- ordered Sc₀.₁₂₅Al₀.₈₇₅N [Cm, no. 8], Ti interstitial, ordered alloy: DD-RSH-CAM (remark: a lower state may be missing; this method missed its lab check on levels) emission width at 300 K (electron capture at charge +3) 0.67 eV
- GaAl7N8 [Cm], C on N's site, an ordered alloy, on the 2a site with 3 Al + 1 Ga neighbours at a mean 1.91 Å: HSE06 (remark: not checked against measurements) emission width at 300 K (electron capture at charge 0) 0.58 eV
- tetragonal BaTiO3 [P4mm], Fe on Ti's site: DD-RSH-CAM (remark: the perfect host is probably unstable at 0 K; this method missed its lab check on levels) emission width at 300 K (hole capture at charge -2) 0.72 eV
- rutile TiO2 [P42/mnm], Ga on Ti's site: DD-RSH-CAM (remark: this method missed its lab check on levels) emission width at 300 K (electron capture at charge 0) 0.78 eV
- hexagonal MoTe₂, P interstitial: DD-RSH-CAM (remark: a lower state may be missing; not converged with the cell's size; this method missed its lab check on levels) emission width at 300 K (hole capture at charge 0) 0.18 eV
- B4 ZnO, Ag incorporated on the Zn sublattice: HSE06 emission width at 300 K (electron capture at charge 0) 0.57 eV
- Al₇BN₈ [Cm, no. 8], Zr incorporated on the Al sublattice, ordered alloy, Wyckoff position 4b, coordinated by 4 N at an average distance of 1.90 Å: HSE06 (remark: this method missed its lab check on levels) emission width at 300 K (hole capture at charge 0) 0.70 eV
- 4H-SiC [P6₃mc, no. 186], Ru interstitial: DD-RSH-CAM (remark: a lower state may be missing; this method missed its lab check on levels) emission width at 300 K (hole capture at charge +1) 0.45 eV